First-principles data

| formula | symmetry | theory | result |
|---|---|---|---|
| Ba2AuGe3 | Fmmm | r2SCAN | absorption cross section per unit volume of a small sphere in water from 400 to 700 nm 13 μm²/μm³; absorption cross section per unit volume of a small sphere in water from 700 to 1350 nm 6.0 μm²/μm³ |
| ordered Zr0.5Ti0.5S2 | C2/m | HSE06 | theoretical min. direct gap 1.15 eV; theoretical band gap including spin-orbit coupling 1.10 eV |
| Sr2RhO3 | Immm | r2SCAN | maximum sphere-projected spin moment 0.44 Bohr magnetons |
| Sc2MnSi | Amm2 | r2SCAN | average atomic basin volume of scandium from Bader analysis 12.6 Å³; average atomic basin volume of manganese from Bader analysis 23.6 Å³; average atomic basin volume of silicon from Bader analysis 26.6 Å³ |
| KIrTeO6 | Imma | r2SCAN | conduction-band effective mass along a 0.76 mₑ; effective mass of electrons along the crystallographic c axis 1.0 mₑ; b-axis electron effective mass 3.0 mₑ |
| NiRu2Al3 | P4/mmm | r2SCAN | average atomic basin volume of nickel from Bader analysis 16.9 Å³; average atomic basin volume of ruthenium from Bader analysis 22.0 Å³; average atomic basin volume of aluminum from Bader analysis 5.3 Å³ |
| KRu2O8 | C2/m | r2SCAN | average atomic basin volume of potassium from Bader analysis 20.0 Å³; average atomic basin volume of ruthenium from Bader analysis 11.3 Å³; average atomic basin volume of oxygen from Bader analysis 17.5 Å³ |
| Sr2NiMoO6 | Fm-3m | r²SCAN+U | density of states effective mass for electrons 6.0 mₑ; effective density of states for electrons at T = 300 K 3.7e+20 cm^-3; energy difference from the first conduction band to the next with the same spin 0.07 eV; hole effective mass mh* 2.8 mₑ; mdh* 13 mₑ; valence band effective density of states Nv at 300 K 1.2e+21 cm^-3 |
| KHfO(AsO4) | C2/c | r2SCAN | volume per atom 14 A^3/atom |
| Ca2Pd5Sn3 | Cmc21 | r2SCAN | number of 4d electrons per palladium atom in filled states 9.4; DOS-weighted average of E − EF over occupied Pd 4d states -3.01 eV; number of 5s electrons per tin atom in filled states 1.5; DOS-weighted average of E − EF over occupied Sn 5s states -7.68 eV; number of 5p electrons per tin atom in filled states 2.9; DOS-weighted average of E − EF over occupied Sn 5p states -3.01 eV |
| Tm6FeSb2 | P-62m | r²SCAN+rVV10 | local magnetic moment on Fe excluding 4f moments 2.45 Bohr magnetons |
| Ag3Bi3SnSe8 | R-3m | r²SCAN+rVV10 | absorption cross section per unit volume of a small sphere in water from 400 to 700 nm 6.0 μm²/μm³; absorption cross section per unit volume of a small sphere in water from 700 to 1350 nm 1.1 μm²/μm³ |